the reaction BCl* → B* + Cl* on Ru(0001) by non-spin-polarized r2SCAN+rVV10//rev-vdW-DF2 (remark: the same calculation in rev-vdW-DF2 missed its lab check; these minima needn't be the lowest) => forward E$_{b}$ with the local minimum just ahead of the TS on the path as initial state 0.536 eV, activation energy for the back reaction from the local minimum just after the saddle point 0.764 eV
decomposition of adsorbed CCHCHCHCHCO to adsorbed CHCHCHCHC and adsorbed CO on the Rh(111) surface by non-spin-polarized r2SCAN+rVV10//rev-vdW-DF2 in VASP (remark: the same calculation in rev-vdW-DF2 missed its lab check; these minima needn't be the lowest) => forward E$_{b}$ with the local minimum just ahead of the TS on the path as initial state 0.236 eV, activation energy for the back reaction from the local minimum just after the saddle point 1.561 eV